| crystal | space group | case | method | remark | result | experiment |
|---|---|---|---|---|---|---|
| Mg3BN3 | P4/mmm | - | LDA | - | GH 53.15 GPa; Hill-averaged Young's modulus 140.1 GPa; total-energy difference E − E_P63/mmc 22.36 meV per atom; νH 0.318; vL (polycrystal) 8.293 km/s | - |
| H | P63/mmc | at 4 GPa | TASK | - | calculated min. direct gap 10.20 eV | H2 (solid, P63/mmc) at ambient pressure: optical gap = 11.1 eV (solid hydrogen, absorption edge, approximate) |
| Ta2PtPd | Cmmm | +0.5% biaxial strain in the (001) plane | HSE06 | without LO-TO splitting | highest Γ-point phonon frequency 204 1/cm | - |
| Hf6PtAl2 | P-62m | at 6 GPa | PBEsol | - | calculated band gap Eg 0.00 eV | - |
| Rb4Pd2SeS3 | Cm | - | HSE06 | doubtful | mh* (harmonic average over directions) 1.149 m_e | - |
| Ti2O3 | Immm | - | r2SCAN | - | ΔHf -3.17 eV/atom | Ti2O3 (R-3c): formation enthalpy = -1518 kJ/mol, or -3.147 eV/atom (298 K) |
| BaSiF6 | R-3m | +3% uniaxial strain along [0001], other dimensions held | PET-MAD-S 1.6 (machine-learned potential) | - | energy difference ΔE with respect to the unstrained lattice 4.375 meV per atom; stress along the uniaxial loading direction (positive for tension) 3.388 GPa | - |
| W5Ag | Cmmm | +2% biaxial strain in the (001) plane | MACE-MPA-0 (machine-learned potential) | - | lowest zone-center optical phonon frequency (negative if imaginary) 58.18 1/cm | - |
| Hg5SSe4 | I-4m2 | on the lattice of Cd5SSe4 | HSE03 | - | calculated band gap Eg 0.00 eV | - |
| BaMgSnSe4 | P4/nbm | - | PET-OMAD-S+D3(BJ) (machine-learned potential) | - | volume 28.5 Å3/atom | - |
| SnS2 | Fd-3m | +1.8% shear strain between [001] and [110] | r2SCAN | - | energy difference ΔE with respect to the unstrained lattice 0.923 meV per atom; shearing stress (τ) 0.694 GPa | - |
| Ba2Hg3Ga | Pmm2 | - | PBEsol | - | volume 29.5 Å3/atom | - |
| Zn2LaCu | F-43m | - | PBEsol | - | lowest zone-center optical phonon frequency (negative if imaginary) 85.90 1/cm | - |
| AgAuAl2O4 | P-6m2 | - | PET-OMat-S (machine-learned potential) | - | bulk modulus B 162 GPa | - |
| Sn4Te4SeS | P2/m | - | LDA | - | bulk modulus B 43 GPa | - |
| La2Ni2Al | Immm | - | MS-B86bl | - | volume 20.6 Å3/atom | - |
| Sr3N2 | R-3c | - | MS1 | - | calculated band gap Eg 0.52 eV | - |
| hcp Al | P63/mmc | +1.2% shear strain between [1-100] and [0001] | PET-OMAD-S (machine-learned potential) | - | lowest zone-center optical phonon frequency (negative if imaginary) 140.3 1/cm | - |
| TiPt2S3Se3 | P3m1 | - | rev-vdW-DF2 | doubtful: it includes the strain energy of another functional's geometry | ΔHf -0.69 eV/atom | - |
| Rb2Sn2PSb | P3m1 | - | r2SCAN | - | electron band mass 0.35 m_e | - |
| ScGaAl2N4 | P-42m | +0.5% biaxial strain in the (001) plane | SCAN+rVV10 | - | volume 11.6 Å3/atom | - |
| Al2PSb | Pmc21 | - | PBEsol | - | volume 24.5 Å3/atom | - |
| Ag2AuIn | F-43m | - | LAK | doubtful | ⟨vF⟩ 13.82 10⁵ m/s | - |
| MgNi2In | P63/mmc | - | HSE03 | - | calculated band gap Eg 0.00 eV | - |
| BaCaGa4O8 | Imm2 | at 15 GPa | HSE06 | - | calculated band gap Eg 5.24 eV | - |
| Cu2CdSnSeSTe2 | Cm | - | PBEsol | - | volume 25.7 Å3/atom | - |
| Pd3Au | I4/mmm | - | HSE06 | doubtful: it includes the strain energy of another functional's geometry | ΔHf -0.08 eV/atom | - |
| CuAgCdGeS2Te2 | C2 | - | mBJ | doubtful | mh* (harmonic average over directions) 0.618 m_e | - |
| Ca3PbF8 | Pm-3m | - | PBEsol | - | bulk modulus B 84 GPa | - |
| V3MoS5Se3 | P3m1 | - | PBEsol+SOC | - | net spin moment 0.20 μB per atom | - |
| CsNbO3 | P4mm | - | PBEsol | - | GH 31.15 GPa; Hill-averaged Young's modulus 81.22 GPa; elastic stiffness constant C11 148.4 GPa; elastic stiffness constant C12 95.49 GPa; elastic stiffness constant C13 45.70 GPa | - |
| Mg2Hg2ZnS5 | R3m | - | r2SCAN | - | electron band mass 0.16 m_e | - |